Simulation summary

intermetallic WRuCoPd in Pmmm by DFT-PBEsol → bulk modulus 293 GPa
Pb₄Cd₂S₃Se₃ in C2/m by PET-OMat-S (machine-learned potential) → bulk modulus 52 GPa
Nb₂Mo₂CN₃ in P2/m by DFT-PBEsol → bulk modulus 356 GPa
Ga₂Al₃P₂Sb₃ in R3m by PET-OMAD-S (machine-learned potential) → bulk modulus 60 GPa
intermetallic TiTa₄ in R3̄m by PET-OMAD-S (machine-learned potential) → bulk modulus 161 GPa
SrZn2PtGe in I4mm by PET-OMat-S (machine-learned potential) → bulk modulus 69 GPa
LaAuCuGa in R3m by DFT-PBEsol → bulk modulus 87 GPa
intermetallic TaV₃Pt₄Al₄ in P4̄3m by DFT-PBEsol → bulk modulus 173 GPa
SrFe₂S₄ (strontium iron sulfide) in I4/m by DFT-PBEsol → bulk modulus 37 GPa
Ba4Zn3Bi3 in Cm by DFT-PBEsol → bulk modulus 30 GPa
zinc-blende copper(I) iodide, under 0.5 GPa pressure by DFT (LDA) → bulk modulus 59 GPa; vs experiment: CuI (F-43m) at ambient pressure: bulk modulus 35.5 GPa
BeZn₃STe₃ in R3m by MACE-MPA-0 (machine-learned potential) → bulk modulus 50 GPa